First-principles data

elementary step SiHF* + * → SiF* + H* on tetragonal WSi$_{2}$(112) with Si termination by r²SCAN+rVV10//rev-vdW-DF2 (remark: not checked against measurements; the surface itself rearranges) → reaction energy (each species adsorbed separately) -0.20 eV
a-Si$_{3}$N$_{4}$ slab terminated by NH$_{2}$ (4.3 nm⁻²) and NH (4.3 nm⁻²), inhibitor layer of 1,2,4-triazole (bound by triazole + NH2* → C2H2N3* + NH3), supercell area of 1.16 nm² by ωB97M-V//r²SCAN+rVV10 (remark: r2SCAN+rVV10 missed its lab check on layers' densities and losses; one patch of a glass that a learned potential made; the slab has a lower form; this layer may not form) → reaction energy per added molecule (from 0 to 0.9 per nm²) -0.54 eV, reaction energy per added molecule (from 0.9 to 1.7 per nm²) -0.47 eV, reaction energy per added molecule (from 1.7 to 2.6 per nm²) -0.16 eV, reaction energy per added molecule (from 2.6 to 3.4 per nm²) 0.05 eV, reaction energy per added molecule (from 3.4 to 4.3 per nm²) -0.01 eV
calcium copper phosphide CaCu$_{4}$P$_{2}$ (P4$_{2}$/mnm), r2SCAN-relaxed structure by hybrid DFT (HSE06) → product ρλ of resistivity and mean free path (constant mean free path, along a) 50.8 ×10⁻¹⁶ Ω m², product ρλ of resistivity and mean free path (constant mean free path, along c) 23.8 ×10⁻¹⁶ Ω m², product ρλ of resistivity and mean free path (constant mean free path, from the conductivity's mean over directions) 36.8 ×10⁻¹⁶ Ω m²
SiH$_{4}$ adsorbed on hydroxylated monoclinic HfO$_{2}$(-111), with 2.3 terminal OH, 2.3 bridging OH and 2.3 H$_{2}$O per nm², intact molecule, surface coverage 0.76 nm^-2 by ωB97M-V//r²SCAN+rVV10 (remark: not checked against measurements) → adsorption energy (negative if bound) -0.41 eV
initially clean Al(110) after adsorption of 26.7 H atoms per nm², cell area 0.90 nm² by r²SCAN+rVV10 (remark: a rebuilt layer, which a real surface needn't reach; from a provisional projection) → mean ICOHP of the intact back bonds to Al before the modification (lifted surface Al bonded to 6 H of the added atoms) -2.69 eV, mean ICOHP of the intact back bonds to Al after the modification (lifted surface Al bonded to 6 H of the added atoms) -1.14 eV
gaseous ClO2⁺, singlet, cation of: chlorine dioxide by ωB97X-D3(BJ) → Hirshfeld charge on the Cl atom 0.89 e, Hirshfeld charge on each O atom 0.06 e
a shorted capacitor of wurtzite AlN (0001) between NiAl(110) electrodes, 8 cation planes thick, CsCl-type NiAl strained to fit the film, abrupt single-domain model by r²SCAN+rVV10 (remark: not checked against measurements; the electrode is strained by up to 6.0%) → out-of-plane zero-field polarization of the structure in the film's middle (counted from the layered hexagonal structure) 136.4 μC/cm², electric displacement field in the film's middle 137.6 μC/cm², out-of-plane strain in the film's middle (relative to the bulk at the same in-plane lattice) 0.1 %
(2×2)-O/Ru(0001) (0.25 ML, hcp hollow), Al atom (in CH3Al; bonded to C, and to O and 2 Ru of the surface) of reacted AlHMe2 (split into CH4Al (on O and Ru) and CH3 (on Ru)), adsorbed at a surface density of 0.99 × 10¹⁴ per cm² by r²SCAN ΔSCF on r²SCAN+rVV10 geometries (remark: its lab check passed, but had no case like this; its calibration, in a metal, may not carry over; other products may be lower) → core-level Al 2p3/2 binding energy (from the Fermi level, calibrated to one measured line) 73.06 eV
gas-phase reaction HfEt(OMe)3 → HfH(OMe)3 + C2H4 by PBE0-D3(BJ) → magnitude of the transition state's imaginary frequency 341 cm-1, C-H distance in the transition state (breaking bond) 1.757 Å, Hf-C distance in the transition state (breaking bond) 2.503 Å, Hf-H distance in the transition state (forming bond) 1.905 Å
monoclinic HfO$_{2}$ (P21/c) with uncompensated O vacancies on 4.69% of O sites, unstrained Hf$_{32}$O$_{61}$ supercell by hybrid DFT (HSE06) (remark: not checked against measurements) → shortest edge of the pseudocubic cell 5.121 Å, middle edge of the pseudocubic cell 5.172 Å, longest edge of the pseudocubic cell 5.283 Å
t-ZrO$_{2}$ (P42/nmc), on a (001) polar-phase template at +2% epitaxial strain, each phase in its own minimum-energy orientation by DFT (r2SCAN) (remark: the same calculation in r2SCAN+rVV10 missed its lab check; the tetragonal cell is distorted, and is tetragonal only on average) → energy relative to the polar Pca21 film -30.3 meV per formula unit
NH3 adsorbed on Si(100)-(2×1), with one Cl on each dimer atom, coverage 0.85 per nm², intact by RPBE-D3//r²SCAN+rVV10 (remark: not checked against measurements) → adsorption energy (negative if bound) -0.12 eV
N_O defect in a-In-Zn-O (In/Zn = 5/1), in place of an O atom that was bonded to four In atoms at 2.08, 2.13, 2.17 and 2.27 Å by HISS (remark: a learned potential made the glass; not checked against measurements, and a related check on crystals missed; one site in one model) → reaction energy of filling the O vacancy (negative if favourable) (from ½N2, charge 0 when empty and -1 when filled, Fermi level at the conduction band minimum) 0.08 eV, reaction energy of filling the O vacancy (negative if favourable) (from ½N2, charge +2 when empty and -1 when filled, Fermi level at the conduction band minimum) 0.37 eV
amorphous In-Ga-Zn oxide (In:Ga:Zn = 3:1:1), Zn atom (bonded to 4 O; 3.27 Å from the defect) at an O vacancy holding two H (charge 0; as two H on metals; the missing O was bonded to 3 In and 1 Ga; nearest metals Ga at 1.8 Å, In at 2.3 Å, In at 2.7 Å, In at 2.7 Å and In at 3.4 Å) by DFT (r2SCAN) (remark: such values missed their lab check; a learned potential made the glass) → quadrupole coupling C_Q of ⁶⁷Zn 29.2 MHz, field-gradient asymmetry η 0.08
a shorted capacitor of polar (Pca21) Hf0.5Zr0.5O2 (001) between RhAl(110) electrodes, 8 cation planes thick, ordered alloy, CsCl-type RhAl strained to fit the film, abrupt single-domain model, polarization counted from cubic fluorite, planes counted from the interface that the polarization points away from by r²SCAN+rVV10 (remark: not checked against measurements) → mean cation Bader charge in cation plane 1 2.52 e, mean cation Bader charge in cation plane 2 2.67 e, mean cation Bader charge in cation plane 3 2.67 e, mean cation Bader charge in cation plane 4 2.67 e, mean cation Bader charge in cation plane 5 2.67 e, mean cation Bader charge in cation plane 6 2.67 e
gas-phase dissociative ionization e⁻ + SiCl(OMe) → Si(OMe)⁺ + Cl + 2 e⁻ by ωB97M-V//ωB97X-D3(BJ) (remark: not checked against measurements) → thermochemical threshold energy at 0 K 10.78 eV
gaseous WI6⁺, doublet, rearranged, cation of: tungsten hexaiodide by ωB97X-D3(BJ) → Hirshfeld charge on the W atom 0.23 e, least positive Hirshfeld charge on one I atom 0.09 e, most positive Hirshfeld charge on one I atom 0.22 e, Hirshfeld spin population on the W atom 0.75, lowest Hirshfeld spin population on one I atom 0.00, highest Hirshfeld spin population on one I atom 0.09
zinc blende CdS (F-43m), substitutional Ni impurity at the Cd site by r²SCAN with HSE06 band edges (remark: this method missed its lab check on levels) → zero phonon line (electron capture at charge +1) 1.63 eV, relaxation energy (electron capture at charge +1) 0.31 eV, mean phonon energy (electron capture at charge +1) 31 meV, lower bound on the Huang Rhys factor (electron capture at charge +1) 9.9, classical barrier to nonradiative capture (electron capture at charge +1) 1.42 eV, emission width at 300 K (electron capture at charge +1) 0.31 eV
cubic Sc2O3 (Ia-3), W on Sc's site, on the 8a site with 6 O neighbours at a mean 2.12 Å by G0W0 from r²SCAN + r²SCAN relaxation energies (remark: spin-orbit coupling matters here, and is left out; less sure for a partly filled d or f shell; the host's gap may be too narrow; not converged with the cell's size; not checked against measurements) → transition level above valence band (+3/+2) 2.75 eV
Ir(MeCp)(chd) adsorbed on Ir(111) precovered with 5.6 CO per nm², 1.61 nm² cell, chd: 1,3-cyclohexadiene by r²SCAN+rVV10//rev-vdW-DF2 (remark: the same calculation in rev-vdW-DF2 missed its lab check on clean surfaces; includes a transfer of charge that depends on the cell, and is probably overstated) → adsorption energy (negative if bound) -1.19 eV
(CH$_{3}$)$_{3}$CNH(ads) → (CH$_{3}$)$_{3}$CN(ads) + H(ads) on ε-TaN(10-11) (N termination) by harmonic transition-state theory on optB88-vdW//rev-vdW-DF2 (remark: the same calculation in rev-vdW-DF2 missed its lab check on barriers) → log10 of the forward rate constant in s⁻¹ (200 °C) 6.1, log10 of the forward rate constant in s⁻¹ (300 °C) 7.3, log10 of the forward rate constant in s⁻¹ (400 °C) 8.2, log10 of the backward rate constant in s⁻¹ (300 °C, per site at unit coverages) -1.9
inward diffusion of B at the Ru/Si-terminated CsCl-type RuSi(110) surface, B at 1.4 at./nm², from its strongest binding site on the surface to its strongest within 2.15 Å below it by r²SCAN+rVV10 on rescaled rev-vdW-DF2 geometries (remark: not checked against measurements) → overall barrier (without zero-point energy) 0.20 eV
ReOCl⁻(g) → ReCl(g) + O⁻(g) by ωB97M-V//ωB97X-D3(BJ) (remark: not checked against measurements; a ground state's spin is unsure) → dissociation energy at 0 K 7.06 eV
clean TiN(100), reaction MoCp2H2 → MoH2(C5H5)* + C5H5* (MoCp2H2 = bis(cyclopentadienyl)dihydridomolybdenum) at a full inhibitor layer of acetic acid (bound by AcOH → C2H3O2* + ½ H2; 5.6 per nm²), A = 1.78 nm², P = 10 Pa by transition-state theory on optB88-vdW//r²SCAN+rVV10 (remark: not checked against measurements; from a constrained structure, not a true saddle; the final products' energy is unknown; with estimated vibrations) → log10 of the net rate per site in s⁻¹, ignoring competing reactions (150 °C) -49.5, log10 of the net rate per site in s⁻¹, ignoring competing reactions (250 °C) -40.2, log10 of the net rate per site in s⁻¹, ignoring competing reactions (350 °C) -33.8
Co(CH$_{3}$CH(CH$_{2}$)NC(CH$_{3}$)NCH(CH$_{3}$)CH$_{3}$)* → Co* + CH$_{3}$CH(CH$_{2}$)NC(CH$_{3}$)NCH(CH$_{3}$)CH$_{3}$* on Co/Si-terminated CoSi(100) by rev-vdW-DF2 (remark: this method puts whole depositions too far uphill) → reaction energy (each species adsorbed separately) 0.37 eV
α-Ge, substitutional Re atom, 1×10²⁰ cm⁻³ of defects in the -1 charge state, neglecting phonon-carrier scattering by PBEsol (partly with r²SCAN force constants) + T-matrix and Boltzmann transport (remark: the same calculation in r2SCAN missed its lab check on dopants that give free carriers; the host's gap nearly or wholly closes in this functional) → reduction of the lattice thermal conductivity at 300 K 37 %, added thermal resistivity at 300 K 12 m K/kW
hydroxylated MgO(111), with 13.1 bridging OH per nm², band of the O-H stretch of weakly hydrogen-bonded OH bonded to three Mg (3 modes per cell) at the reacting site after the step O-H* + HfCl4 → O-HfCl3* + HCl, simulation cell of 0.9 nm² by rev-vdW-DF2 (remark: such values missed their lab check in r2SCAN+rVV10; the product may have lower forms) → harmonic wavenumber (intensity-weighted mean) 3580 cm-1
gas-phase dissociation Ru(allyl)I(CO)⁺ → Ru(allyl)(CO) + I⁺ by ωB97M-V//ωB97X-D3(BJ) (remark: not checked against measurements; includes a large, rough spin-orbit shift) → dissociation energy at 0 K 5.03 eV
Al$_{2}$O$_{3}$ with an amorphous structure, reaction Al-O + CH3OH → Al-OCH3 + H-O of one molecule with one Al-O bond, for a single typical 1.81 Å bond, target Al 4-fold coordinated by O, leaving O 4-fold by Al at 105°, 106° and 109° to the bond by r²SCAN+rVV10 (remark: not checked against measurements; a learned potential made the glass; other bonds change too; the search is unsure in glasses with a metal; includes a lasting rearrangement of the glass) → energy of the molecule beside the bond before it reacts (relative to the free gas and the empty glass) 3.59 eV
Hf$_{0.5}$Zr$_{0.5}$O$_{2}$ in the tetragonal P42/nmc structure with Y replacing 6.25% of the cations, charge-balanced by vacancies on 1.56% of the O sites, lattice-matched to the polar phase's (001) plane under +1% biaxial strain, own minimum-energy orientation, cation disorder from a single Hf$_{15}$Zr$_{15}$Y$_{2}$O$_{63}$ SQS by DFT (r2SCAN) (remark: the same calculation in r2SCAN+rVV10 missed its lab check; the tetragonal cell is distorted, and is tetragonal only on average) → mean static permittivity (at fixed strain) 38.6, static permittivity normal to the film (at fixed strain, with its fourfold axis in the film's plane) 44.8, lowest principal static permittivity (at fixed strain) 20.4, middle principal static permittivity (at fixed strain) 34.3, highest principal static permittivity (at fixed strain) 61.3
MgCl2(10-14), reaction Mg(py)2* + 2 Cl* → Mg vacancy + MgCl2(py)2(g) (py = pyridine) at a top Mg atom (originally bonded to 5 Cl), 1.56 nm² cell by RPBE//r²SCAN+rVV10 (remark: not checked against measurements; a state may be metastable) → desorption energy of the etch product 0.28 eV
polar orthorhombic (Pca21) Hf0.75Zr0.25O2 with La on 6.25% of the cation sites and compensating vacancies on 1.56% of the O sites, stress-free, one quasi-random Hf23Zr7La2O63 cell by r²SCAN+rVV10 → density 9.212 g/cm³, effective polar phonon frequency 297 cm-1